First-principles data

DFT (r2SCAN) run on Zr₃Hf₂N₄ in C2/m finished: phonon-limited resistivity at 300 K along the best direction in r2SCAN = 35.43 μΩ cm, ratio of the highest to the lowest resistivity by direction in r2SCAN = 1.49, phonon-limited resistivity at 77 K by Ziman's formula in r2SCAN = 5.02 μΩ cm, rise of the phonon-limited resistivity with temperature at 300 K in r2SCAN = 0.418 % per K, Drude lifetime of the electrons at 300 K in r2SCAN = 6.2 fs, plasma energy in r2SCAN = 4.26 eV
DFT (r2SCAN) run on Zr3Nb2Ge3 in P63/mcm finished: phonon-limited resistivity at 300 K along the best direction in r2SCAN = 33.00 μΩ cm
DFT (r2SCAN) run on ZnHf₂Sb₃ in P-4m2 finished: phonon-limited resistivity at 300 K along the best direction in r2SCAN = 31.27 μΩ cm
DFT (r2SCAN) run on Cu₃SrAs₂ in C2/m finished: phonon-limited resistivity at 300 K along the best direction in r2SCAN = 25.77 μΩ cm
DFT (r2SCAN) run on Tb5BiTe5 in C2/m finished: phonon-limited resistivity at 300 K along the best direction in r2SCAN = 30.80 μΩ cm
DFT (r2SCAN) run on CuTi₂Ge₄ in Cmcm finished: phonon-limited resistivity at 300 K along the best direction in r2SCAN = 26.65 μΩ cm
DFT (r2SCAN) run on TaZr₂C₃ in I4/mmm finished: phonon-limited resistivity at 300 K along the best direction in r2SCAN = 15.81 μΩ cm
DFT (r2SCAN) run on Cd₄MgTh in P6/mmm finished: phonon-limited resistivity at 300 K along the best direction in r2SCAN = 17.68 μΩ cm
DFT (r2SCAN) run on GaCu₃ in P6₃/mmc finished: phonon-limited resistivity at 300 K along the best direction in r2SCAN = 4.00 μΩ cm
DFT (r2SCAN) run on Hf4CN3 in R-3m finished: phonon-limited resistivity at 300 K along the best direction in r2SCAN = 14.82 μΩ cm
DFT (r2SCAN) run on InPt₇Ca₂P₃ in I-4m2 finished: phonon-limited resistivity at 300 K along the best direction in r2SCAN = 52.44 μΩ cm
DFT (r2SCAN) run on V4InAlC2 in P-6m2 finished: phonon-limited resistivity at 300 K along the best direction in r2SCAN = 20.09 μΩ cm
DFT (r2SCAN) run on Ga₂Rh₂Ba in I4/mmm finished: phonon-limited resistivity at 300 K along the best direction in r2SCAN = 35.62 μΩ cm, ratio of the highest to the lowest resistivity by direction in r2SCAN = 1.07, phonon-limited resistivity at 77 K by Ziman's formula in r2SCAN = 7.15 μΩ cm, rise of the phonon-limited resistivity with temperature at 300 K in r2SCAN = 0.350 % per K, Drude lifetime of the electrons at 300 K in r2SCAN = 17.6 fs, plasma energy in r2SCAN = 2.76 eV
DFT (r2SCAN) run on SnPd₅Se₂ in I4/mmm finished: phonon-limited resistivity at 300 K along the best direction in r2SCAN = 34.45 μΩ cm
DFT (r2SCAN) run on MoAlSi in P3212 finished: phonon-limited resistivity at 300 K along the best direction in r2SCAN = 28.45 μΩ cm, ratio of the highest to the lowest resistivity by direction in r2SCAN = 2.45, phonon-limited resistivity at 77 K by Ziman's formula in r2SCAN = 4.32 μΩ cm, rise of the phonon-limited resistivity with temperature at 300 K in r2SCAN = 0.404 % per K, Drude lifetime of the electrons at 300 K in r2SCAN = 11.5 fs, plasma energy in r2SCAN = 3.00 eV
DFT (r2SCAN) run on In₄La₃Ge in I4/mcm finished: phonon-limited resistivity at 300 K along the best direction in r2SCAN = 159.90 μΩ cm, ratio of the highest to the lowest resistivity by direction in r2SCAN = 1.02, phonon-limited resistivity at 77 K by Ziman's formula in r2SCAN = 34.33 μΩ cm, rise of the phonon-limited resistivity with temperature at 300 K in r2SCAN = 0.343 % per K, Drude lifetime of the electrons at 300 K in r2SCAN = 6.2 fs, plasma energy in r2SCAN = 2.22 eV
DFT (r2SCAN) run on RhNi₃Si₄ in Pmn2₁ finished: phonon-limited resistivity at 300 K along the best direction in r2SCAN = 17.57 μΩ cm
DFT (r2SCAN) run on CuNi₃TbB in P6/mmm finished: phonon-limited resistivity at 300 K along the best direction in r2SCAN = 11.71 μΩ cm
DFT (r2SCAN) run on ZnTc₂Zr₃ in P-3m1 finished: phonon-limited resistivity at 300 K along the best direction in r2SCAN = 18.09 μΩ cm, ratio of the highest to the lowest resistivity by direction in r2SCAN = 1.01, phonon-limited resistivity at 77 K by Ziman's formula in r2SCAN = 2.68 μΩ cm, rise of the phonon-limited resistivity with temperature at 300 K in r2SCAN = 0.364 % per K, Drude lifetime of the electrons at 300 K in r2SCAN = 16.2 fs, plasma energy in r2SCAN = 4.08 eV
DFT (r2SCAN) run on InIrSc₂ in P4/mmm finished: phonon-limited resistivity at 300 K along the best direction in r2SCAN = 26.29 μΩ cm
DFT (r2SCAN) run on Nb₂BN in Cmcm finished: phonon-limited resistivity at 300 K along the best direction in r2SCAN = 16.48 μΩ cm, ratio of the highest to the lowest resistivity by direction in r2SCAN = 2.43, phonon-limited resistivity at 77 K by Ziman's formula in r2SCAN = 3.14 μΩ cm, rise of the phonon-limited resistivity with temperature at 300 K in r2SCAN = 0.397 % per K, Drude lifetime of the electrons at 300 K in r2SCAN = 8.8 fs, plasma energy in r2SCAN = 4.78 eV
DFT (r2SCAN) run on K3In4Bi4 in C2/m finished: phonon-limited resistivity at 300 K along the best direction in r2SCAN = 123.67 μΩ cm, ratio of the highest to the lowest resistivity by direction in r2SCAN = 2.06, phonon-limited resistivity at 77 K by Ziman's formula in r2SCAN = 40.21 μΩ cm, rise of the phonon-limited resistivity with temperature at 300 K in r2SCAN = 0.338 % per K, Drude lifetime of the electrons at 300 K = 7.99 fs, plasma energy in r2SCAN = 1.89 eV
DFT (r2SCAN) run on ordered Hf₀.₇₅Zr₀.₂₅N in Pm-3m finished: phonon-limited resistivity at 300 K along the best direction in r2SCAN = 15.06 μΩ cm, ratio of the highest to the lowest resistivity by direction in r2SCAN = 1.00, phonon-limited resistivity at 77 K by Ziman's formula in r2SCAN = 1.95 μΩ cm, rise of the phonon-limited resistivity with temperature at 300 K in r2SCAN = 0.406 % per K, Drude lifetime of the electrons at 300 K in r2SCAN = 3.9 fs, plasma energy in r2SCAN = 9.14 eV
DFT (r2SCAN) run on Y₄AsTe₃ in Cmmm finished: phonon-limited resistivity at 300 K along the best direction in r2SCAN = 38.01 μΩ cm
DFT (r2SCAN) run on RuCaB in P4/nmm finished: phonon-limited resistivity at 300 K along the best direction in r2SCAN = 15.07 μΩ cm, ratio of the highest to the lowest resistivity by direction in r2SCAN = 3.77, phonon-limited resistivity at 77 K by Ziman's formula in r2SCAN = 2.48 μΩ cm, rise of the phonon-limited resistivity with temperature at 300 K in r2SCAN = 0.401 % per K, Drude lifetime of the electrons at 300 K in r2SCAN = 16.9 fs, plasma energy in r2SCAN = 3.81 eV
DFT (r2SCAN) run on Ta6Si5 in Ibam finished: phonon-limited resistivity at 300 K along the best direction in r2SCAN = 69.05 μΩ cm
DFT (r2SCAN) run on V₄BC₂ in Cmcm finished: phonon-limited resistivity at 300 K along the best direction in r2SCAN = 49.33 μΩ cm
DFT (r2SCAN) run on Hf3TiN4 in R-3m finished: phonon-limited resistivity at 300 K along the best direction in r2SCAN = 22.13 μΩ cm, ratio of the highest to the lowest resistivity by direction in r2SCAN = 1.14, phonon-limited resistivity at 77 K by Ziman's formula in r2SCAN = 2.86 μΩ cm, rise of the phonon-limited resistivity with temperature at 300 K in r2SCAN = 0.406 % per K, Drude lifetime of the electrons at 300 K in r2SCAN = 4.3 fs, plasma energy in r2SCAN = 7.04 eV
DFT (r2SCAN) run on Sc₃CO₂ in C2/c finished: phonon-limited resistivity at 300 K along the best direction in r2SCAN = 12.56 μΩ cm, ratio of the highest to the lowest resistivity by direction in r2SCAN = 1.11, phonon-limited resistivity at 77 K by Ziman's formula in r2SCAN = 0.41 μΩ cm, rise of the phonon-limited resistivity with temperature at 300 K in r2SCAN = 0.504 % per K, Drude lifetime of the electrons at 300 K in r2SCAN = 16.8 fs, plasma energy in r2SCAN = 4.72 eV
DFT (r2SCAN) run on Al₇Ag₄Ca₃ in C2/m finished: phonon-limited resistivity at 300 K along the best direction in r2SCAN = 17.40 μΩ cm
DFT (r2SCAN) run on Sc4Ir7Ge6 in Im-3m finished: phonon-limited resistivity at 300 K along the best direction in r2SCAN = 54.55 μΩ cm
DFT (r2SCAN) run on Ta2AlC MAX phase in P63/mmc finished: phonon-limited resistivity at 300 K along the best direction in r2SCAN = 9.75 μΩ cm, ratio of the highest to the lowest resistivity by direction in r2SCAN = 5.43, phonon-limited resistivity at 77 K by Ziman's formula in r2SCAN = 1.75 μΩ cm, rise of the phonon-limited resistivity with temperature at 300 K in r2SCAN = 0.409 % per K, Drude lifetime of the electrons at 300 K in r2SCAN = 14.5 fs, plasma energy in r2SCAN = 5.02 eV